DFT results

* RuBe$_2$Si (P4/mmm), (100) slab: DFT-PBEsol surface energy 2.22 J/m²
* Hf$_2$ON$_2$ (P1), ($\bar{3}$11) slab: r2SCAN+rVV10 surface energy 1.76 J/m²
* AgPbBi$_3$Te$_3$ (Pm$\bar{3}$m), (310) slab: r2SCAN+rVV10 (remark: perhaps lowered by a distortion) surface energy 0.43 J/m²
* LuZr2NbO8 (C2), (20-1) surface: DFT (r2SCAN) surface energy 1.65 J/m²